First-principles data

Task: estimate the PET-OMat-S (machine-learned potential) result for ordered Sn0.5Ge0.5 (I212121) ((001) in-plane biaxial strain of -2.4%, no out-of-plane cell relaxation).
Answer: strain energy per atom 11.60 meV per atom and mean in-plane stress σ∥ (positive = tensile) -2.730 GPa

Task: estimate the EAM (force field) result for FeCo2Ni (Cmmm) (-1.5% (001) biaxial strain).
Answer: strain energy per atom 4.626 meV per atom and mean in-plane stress σ∥ (positive = tensile) -4.658 GPa

Task: estimate the DFT-PBEsol result for GaAlO3 (R3c) ((0001) in-plane biaxial strain of +1.5%, no out-of-plane cell relaxation).
Answer: strain energy per atom 6.911 meV per atom and mean in-plane stress σ∥ (positive = tensile) 8.340 GPa

Task: estimate the MACE-MPA-0 (machine-learned potential) result for ZrPtSi2 (Pmn21) (-1.2% biaxial strain in the (001) plane).
Answer: strain energy per atom 3.505 meV per atom and mean in-plane stress σ∥ (positive = tensile) -3.005 GPa

Q: What does MACE-MPA-0 (machine-learned potential) give for Mg3Hf2O7 (Cmc21) (+4.5% (001) biaxial strain)?
A: The strain energy per atom is 37.10 meV per atom and the mean in-plane stress σ∥ (positive = tensile) is 7.737 GPa.

Q: What does DFT-PBEsol give for BaTiO3 (Amm2) (+3% biaxial strain in the (001) plane)?
A: The strain energy per atom is 22.20 meV per atom and the mean in-plane stress σ∥ (positive = tensile) is 8.948 GPa.

Task: estimate the PET-OMat-S (machine-learned potential) result for β-Si3N4 (P63/m) (+3% shear strain between [1-100] and [11-20]).
Answer: strain energy per atom 3.345 meV per atom and shear stress τ 3.359 GPa

Q: What does EAM (force field) give for Fe4Ni (Fmmm) (+1% (001) biaxial strain)?
A: The strain energy per atom is 2.641 meV per atom and the mean in-plane stress σ∥ (positive = tensile) is 3.664 GPa.

Q: What does DFT-PBE give for SnGe2Te3 (P-3m1) (-2% (0001) biaxial strain)?
A: The strain energy per atom is 6.198 meV per atom and the mean in-plane stress σ∥ (positive = tensile) is -1.487 GPa.

Q: What does PET-OMat-S (machine-learned potential) give for rock-salt titanium(III) nitride (+1.5% (110) biaxial strain)?
A: The strain energy per atom is 6.915 meV per atom and the mean in-plane stress σ∥ (positive = tensile) is 7.598 GPa.

Q: What does DFT-PBEsol give for lanthanum aluminium oxide (Imma) (under uniaxial strain of -1% in the [001] direction)?
A: The strain energy per atom is 1.190 meV per atom and the axial stress under uniaxial loading (tensile positive) is -3.308 GPa.

Q: What does DFT-PBE give for an atomically thin sheet of diantimony trisulfide (biaxial in-plane strain ε = +2.4%)?
A: The strain energy per atom is 5.067 meV per atom and the average in-plane stress σ2D (+ tensile, − compressive) is 0.908 N/m.